Computed values

At the PBE-D3 level, iPrBCl₂ at 100 °C shows a reaction energy on oxide of -0.51 eV, a log (base 10) of the selectivity factor for oxide of -4.45, a log10 of the exposure required to coat the hole, in Pa·s of 1.30 and a log10 of the fractional coverage of the slower surface of -2.14.
At the B3LYP-D3(BJ) level, BMe2(SC(C)(C)C), 150 °C shows a reaction energy on oxide of -0.66 eV.
At the PBE-D3 level, B(iPr)(N(C)CC(F)(F)F)2, 450 °C shows a reaction energy on oxide of -0.56 eV, a log (base 10) of the selectivity factor for oxide of 2.35, a log10 of the exposure required to coat the hole, in Pa·s of 7.54 and a log10 of the fractional coverage of the slower surface of -1.87.